Computed values

## HfO₂ (polar orthorhombic, Pca2_1) co-doped with Gd on 12.5% and Ti on 6.25% of cation sites, with charge-compensating vacancies on 3.12% of the O sublattice, zero pressure, one Hf₂₆Gd₄Ti₂O₆₂ SQS
r²SCAN+rVV10 results
remark: the polar phase is strongly distorted
Z*(Gd), mean: 4.06 e
Z*(Hf), mean: 5.18 e
Z*(Ti), mean: 4.83 e
Z*(O), mean: -2.59 e

## Gd-substituted m-phase HfO₂ (P21/c) with a Gd cation fraction of 6.25% and a compensating O-vacancy fraction of 1.56%, coherent with the (001) plane of the polar phase at -1% biaxial strain, in its own most stable orientation, one SQS supercell (Hf₃₀Gd₂O₆₃)
r²SCAN+rVV10 results
Z*(Gd), mean: 3.94 e
Z*(Hf), mean: 5.11 e
Z*(O), mean: -2.56 e

## polar Pca2₁ phase of ZrO₂ with 6.25 cat.% Gd and compensating vacancies on 1.56% of O sites, (001) film, biaxial strain ε = +3%, one quasi-random cation arrangement in a Zr₃₀Gd₂O₆₃ cell
r²SCAN+rVV10 results
Z*(Gd), mean: 4.04 e
Z*(Zr), mean: 5.34 e
Z*(O), mean: -2.67 e

## monoclinic (P21/c) ZrO2 with Gd on 12.5% of the cation sites, Ti on 6.25% of the cation sites and compensating vacancies on 3.12% of the O sites, stress-free, one quasi-random Zr26Gd4Ti2O62 cell
r²SCAN+rVV10 results
Z*(Gd), mean: 4.06 e
Z*(Zr), mean: 5.25 e
Z*(Ti), mean: 4.89 e
Z*(O), mean: -2.62 e

## polar orthorhombic (Pca21) Hf0.5Zr0.5O2 with Gd on 6.25% of the cation sites and compensating vacancies on 1.56% of the O sites, (001) film at +2% biaxial strain, one quasi-random Hf15Zr15Gd2O63 cell
r²SCAN+rVV10 results
Z*(Gd), mean: 4.01 e
Z*(Hf), mean: 5.22 e
Z*(Zr), mean: 5.28 e
Z*(O), mean: -2.63 e

## monoclinic (P21/c) ZrO2 with Gd on 12.5% of the cation sites and compensating vacancies on 3.12% of the O sites, clamped to the polar phase's (111) plane at +2% biaxial strain, in its own lowest orientation, one quasi-random Zr28Gd4O62 cell
r²SCAN+rVV10 results
Z*(Gd), mean: 4.03 e
Z*(Zr), mean: 5.25 e
Z*(O), mean: -2.63 e